Calculated properties

## bare tungsten(110), reaction MoF6 → MoF5* + F* at a full inhibitor layer of pyridine (bound by pyridine → C5H4N* + ½ H2; 4.7 per nm²), less one molecule per cell,, 1.48 nm² periodic slab model
optB88-vdW//r2SCAN+rVV10 results
remark: not checked against measurements; from a constrained structure, not a true saddle; the inhibitors move aside, over an unknown barrier; the top may be a constrained point on the way into the layer
transition-state energy (relative to the separated reactants): -2.01 eV
shift of the transition-state energy by the inhibitor (inhibited less uninhibited surface, each at its best site): 0.70 eV